Computed values

rev-vdW-DF2 run on reaction Al(CH3)2Cl* → Al(CH3)2* + Cl* on Al-terminated Al3Ti(110) precovered with 3.6 N(CH3)2 per nm², 1.4 nm² cell (remark: this method missed its lab check on clean surfaces' barriers; an adsorbed state may be short-lived; the layer rearranges into a higher form than its reference, and a lower one may exist) finished: activation barrier from the adsorbed reactant = 0.37 eV
r2SCAN+rVV10 run on complex of one oxygen vacancy and 2 hydrogen atoms near the interface of amorphous HfO2 on single-layer WS2, 1.1 Å into the amorphous HfO2 from interface 1 (remark: one site in one model; shallow levels aren't counted; the passivant doesn't stay bonded at the defect; the defect moves or rebonds away from this site) finished: stable charge with the Fermi level at the VBM of monolayer WS2 = 4 e, stable charge with the Fermi level at the CBM of monolayer WS2 = 2 e
r²SCAN run on zinc-blende CdTe [F-43m], W on Cd's site, in its lowest form at each charge (remark: not checked against measurements) finished: isotropic principal value of the elastic dipole (positive if it expands the crystal) (charge +2, Fermi level at the valence band top) = 1.6 eV
HSE06 ΔSCF on r2SCAN+rVV10 geometries run on dimer-reconstructed Si0.5Ge0.5(100) bearing OH on Si and H on Ge in all dimers, in an alternating left-right pattern along the row, F atom (in C5H2F6O2; bonded to C; one of 6 alike) of reacted hexafluoroacetylacetone (enol) (inserted into a surface Ge-Si bond), coverage 0.82 per nm² (remark: its lab check passed, but had no case like this; one random arrangement of the alloy; other products may be lower) finished: core-level F 1s binding energy (from the vacuum level of the adsorbate-free surface, calibrated to one measured line) = 692.41 eV
binary-encounter-Bethe (BEB) theory on G0W0 levels//ωB97X-D3(BJ) run on gaseous InCl2(iPr-amd), name: dichloro(N,N'-diisopropylacetamidinato)indium (remark: not checked against measurements) finished: electron energy at the peak of the ionization cross section = 74 eV
r²SCAN run on θ-Al2O3 [C2/m], diffusion of the S_{O}-V_{O} complex, path: the lowest for long-range travel along one line, charge +2 (remark: a rival form or path lies close; not checked against measurements) finished: migration barrier at a hydrostatic volume change of -1.5% = 2.146 eV, migration barrier at a hydrostatic volume change of +1.5% = 2.311 eV, migration barrier at -2% biaxial strain in the (001) plane = 1.881 eV, migration barrier at +2% biaxial strain in the (001) plane = 2.667 eV, migration barrier at -1% strain under uniaxial stress along [100] = 2.003 eV, migration barrier at +1% strain under uniaxial stress along [100] = 2.463 eV
PW6B95-D3(BJ)//ωB97X-D3(BJ) run on reaction GeCl4(g) + Si2Cl6(g) → GeCl3SiCl3(g) + SiCl4(g) (remark: not checked against measurements) finished: reaction enthalpy at 298 K = -43.1 kJ/mol
rev-vdW-DF2 run on reaction Pt(CH3)2(CO)2* + H* → Pt(CH3)(CO)2* + CH4* on Si-terminated PtSi(011) (axes b < a < c) precovered with 2.5 H per nm², 1.58 nm² cell (remark: this method missed its lab check on clean surfaces' barriers) finished: energy of the transition state less that on the clean surface, both relative to the gas = 0.04 eV